| Compound | Space group | Theory | Remark | Mixing enthalpy (reference states: Co and Pt, both in space group Fm-3m) [meV/atom] |
|---|---|---|---|---|
| cubic PtCo7 | Fm-3m, cubic | WC | doubtful: it includes the strain energy of another functional's geometry | -4.904 |